Calculated properties

compound & symmetry & theory & peak p-type ZT at 600 K with the lattice thermal conductivity scaled from 300 K \\
\hline
Zn4Se3S & R3m & derived from AMSET without the carriers' screening of phonons (r²SCAN's bands fitted to HSE06's, with spin-orbit coupling), and from the phonons' Boltzmann equation (r²SCAN+rVV10) & 0.046 \\
γ-In2Se3 & - & derived from AMSET without the carriers' screening of phonons (r²SCAN's bands fitted to HSE06's, with spin-orbit coupling), and from the phonons' Boltzmann equation (r²SCAN+rVV10) & 0.244 \\
WNa6P4 & No. 186 & derived from AMSET without the carriers' screening of phonons (r²SCAN's bands fitted to HSE06's, with spin-orbit coupling), and from the phonons' Boltzmann equation (r²SCAN) & 0.249 \\
ordered Mg0.5Cd0.5Te & No. 115 & derived from AMSET without the carriers' screening of phonons (r²SCAN's bands fitted to HSE06's, with spin-orbit coupling), and from the phonons' Boltzmann equation (r²SCAN+rVV10) & 0.225 \\
Bi3Se4Br & C2/m & derived from AMSET without the carriers' screening of phonons (r²SCAN's bands fitted to HSE06's, with spin-orbit coupling), and from the phonons' Boltzmann equation (r²SCAN+rVV10) & 0.345 \\
SnCa3Se4 & No. 123 & derived from AMSET without the carriers' screening of phonons (r²SCAN's bands fitted to HSE06's, with spin-orbit coupling), and from the phonons' Boltzmann equation (r²SCAN) & 0.276 \\
wurtz-stannite CdCu2SiS4 & - & derived from AMSET without the carriers' screening of phonons (r²SCAN's bands fitted to HSE06's, with spin-orbit coupling), and from the phonons' Boltzmann equation (r²SCAN) & 0.259 \\